Q: What does PBEsol give for NbTaY2O8 (#21)?
A: The formation energy is -3.20 eV per atom.